| Crystal | Symmetry | System | Functional | Remark | Highest zone-center phonon frequency [cm⁻¹] |
|---|---|---|---|---|---|
| C3N6Y2 | C2/m, monoclinic | -1.2% biaxial strain in the (001) plane | PBEsol | without LO-TO splitting | 2090 |